{"compound": "LuIn₅C₃At₆", "space_group": "No. 157", "method": "r2SCAN+D3(BJ)", "formation energy per atom [eV per atom]": 0.00}
{"compound": "strontium palladium bismuth antimonide Sr₃Pd₄Bi₂Sb₂", "space_group": "No. 164", "method": "DFT (PBEsol)", "formation energy per atom [eV per atom]": -0.70}
{"compound": "CrAlSe3", "space_group": "P21/m", "method": "hybrid DFT (HSE06)", "remark": "doubtful: it includes the strain energy of another functional's geometry", "formation energy per atom [eV per atom]": -0.90}
{"compound": "BaNiSi", "space_group": "Cmce", "method": "DFT (r2SCAN)", "formation energy per atom [eV per atom]": -0.53}
{"compound": "Cd₅Pb₃Sn₂Se₄Te₆", "space_group": "No. 5", "method": "SG4", "remark": "doubtful: it includes the strain energy of another functional's geometry", "formation energy per atom [eV per atom]": -0.32}
{"compound": "Y2Mn2ReNiSi4", "space_group": "I-4", "method": "DFT (r2SCAN)", "formation energy per atom [eV per atom]": -0.68}
{"compound": "intermetallic LaYAg₂", "space_group": "No. 225", "method": "DFT (PBEsol)", "formation energy per atom [eV per atom]": -0.27}
{"compound": "yttrium scandium indium nitride YSc₂In₂N₅", "space_group": "No. 160", "method": "TPSS", "remark": "doubtful: it includes the strain energy of another functional's geometry", "formation energy per atom [eV per atom]": -1.06}
{"compound": "intermetallic CaMg₂Cu₂", "space_group": "No. 36", "method": "DFT-LDA", "remark": "doubtful: it includes the strain energy of another functional's geometry", "formation energy per atom [eV per atom]": -0.08}
{"compound": "In2AsSb", "space_group": "Pmc21", "method": "LAK", "remark": "doubtful: it includes the strain energy of another functional's geometry", "formation energy per atom [eV per atom]": -0.35}
{"compound": "cobalt platinum silicide CoPt₂Si₃", "space_group": "No. 11", "method": "PET-OMat-S (machine-learned potential)", "formation energy per atom [eV per atom]": -0.54}
{"compound": "intermetallic SrMgAg", "space_group": "No. 129", "method": "rev-vdW-DF2", "remark": "doubtful: it includes the strain energy of another functional's geometry", "formation energy per atom [eV per atom]": -0.26}
{"compound": "InAlPSb", "space_group": "No. 8", "method": "DFT (PBEsol)", "formation energy per atom [eV per atom]": -0.15}
{"compound": "In₃Al₃GaP₂As₅", "space_group": "No. 8", "method": "DFT (PBEsol)", "formation energy per atom [eV per atom]": -0.32}
{"compound": "tantalum diselenide", "space_group": "No. 166", "system": "2D slab, layer number N = 1", "method": "optB88-vdW", "formation energy per atom [eV per atom]": -0.69}
{"compound": "Al₇GaN₄P₄", "space_group": "No. 1", "method": "DFT (r2SCAN)", "formation energy per atom [eV per atom]": -0.88}
{"compound": "HfSn₂S₄Se₂", "space_group": "No. 12", "method": "BEEF-vdW", "formation energy per atom [eV per atom]": -0.72}
{"compound": "K4Li2AlGaP4", "space_group": "I222", "method": "WC", "formation energy per atom [eV per atom]": -0.66}
{"compound": "barium iridium boride BaIr₂B₂", "space_group": "No. 139", "method": "hybrid DFT (HSE06)", "remark": "doubtful: it includes the strain energy of another functional's geometry", "formation energy per atom [eV per atom]": -0.61}
{"compound": "lanthanum bismuth oxide LaBiO₄", "space_group": "No. 15", "method": "DFT (r2SCAN)", "formation energy per atom [eV per atom]": -2.20}
{"compound": "cadmium zinc selenide Cd₅Zn₂Se₇", "space_group": "No. 160", "method": "MS0", "remark": "doubtful: it includes the strain energy of another functional's geometry", "formation energy per atom [eV per atom]": -0.62}
{"compound": "Rb₂In₂As₂O", "space_group": "No. 12", "method": "BEEF-vdW", "remark": "doubtful: it includes the strain energy of another functional's geometry", "formation energy per atom [eV per atom]": -0.75}
{"compound": "MnAuSe4", "space_group": "P2/m", "method": "DFT (PBEsol)", "formation energy per atom [eV per atom]": -0.24}
{"compound": "intermetallic LaZr₂Ir₂", "space_group": "No. 139", "method": "hybrid DFT (HSE06)", "remark": "doubtful: it includes the strain energy of another functional's geometry", "formation energy per atom [eV per atom]": -0.88}